Computed values

We ran r2SCAN+rVV10 on the monolayer MoS2/NiSi2(110) interface and found that its unrelaxed work of separation is 0.373 J/m², its spacing is 3.253 Å, its work function of the contact is 4.943 eV and its change of vacuum level on adding the sheet is -0.002 eV.
When the monolayer InSe/ZrSiSe interface is calculated with r2SCAN+rVV10, the unrelaxed work of separation is 0.283 J/m², the spacing is 3.237 Å, the work function of the contact is 4.866 eV and the change of vacuum level on adding the sheet is 0.015 eV.
When monolayer GaSe on Ta2Se is calculated with r2SCAN+rVV10, the unrelaxed work of separation is 0.291 J/m², the spacing is 3.375 Å, the work function of the contact is 3.758 eV and the change of vacuum level on adding the sheet is 0.088 eV.
We ran r2SCAN+rVV10 on the monolayer WSSe (S side down)/AuIn2(111) interface and found that its unrelaxed work of separation is 0.446 J/m², its spacing is 2.785 Å, its work function of the contact is 4.205 eV and its change of vacuum level on adding the sheet is -0.430 eV.
We ran r2SCAN+rVV10 on the monolayer ZrSe2/TiN(110) interface and found that its unrelaxed work of separation is 1.549 J/m², its spacing is 2.504 Å, its work function of the contact is 3.071 eV and its change of vacuum level on adding the sheet is 1.910 eV.
We ran r2SCAN+rVV10 on monolayer SnS2 on Cu(100) (remark: the sheet didn't stay whole) and found that its unrelaxed work of separation is 4.199 J/m², its spacing is 1.681 Å, its work function of the contact is 4.624 eV and its change of vacuum level on adding the sheet is 1.188 eV.
When the monolayer PdS2/Ni(111) interface is calculated with r2SCAN+rVV10 (remark: the sheet didn't stay whole), the unrelaxed work of separation is 2.239 J/m², the spacing is 1.886 Å, the work function of the contact is 4.990 eV and the change of vacuum level on adding the sheet is 0.292 eV.
We ran r2SCAN+rVV10 on the monolayer WSe2/Zr(10-10) interface (remark: the sheet didn't stay whole) and found that its unrelaxed work of separation is 1.839 J/m², its spacing is 2.255 Å, its work function of the contact is 3.820 eV and its change of vacuum level on adding the sheet is 0.465 eV.
We ran r2SCAN+rVV10 on the monolayer PtTe2/Mo(100) interface (remark: the sheet didn't stay whole) and found that its unrelaxed work of separation is 2.861 J/m², its spacing is 2.135 Å, its work function of the contact is 3.911 eV and its change of vacuum level on adding the sheet is 0.770 eV.
When monolayer SnSe2 on Ga(010) is calculated with r2SCAN+rVV10 (remark: the sheet didn't stay whole), the unrelaxed work of separation is 3.785 J/m², the spacing is 1.73 Å, the work function of the contact is 4.820 eV and the change of vacuum level on adding the sheet is 0.605 eV.
We ran r2SCAN+rVV10 on monolayer GaSe on W(110) (remark: the sheet didn't stay whole) and found that its unrelaxed work of separation is 2.191 J/m², its spacing is 2.387 Å, its work function of the contact is 4.996 eV and its change of vacuum level on adding the sheet is -0.316 eV.
When the monolayer SnS2/VS2 interface is calculated with r2SCAN+rVV10, the unrelaxed work of separation is 0.247 J/m², the spacing is 3.33 Å, the work function of the contact is 5.681 eV and the change of vacuum level on adding the sheet is -0.120 eV.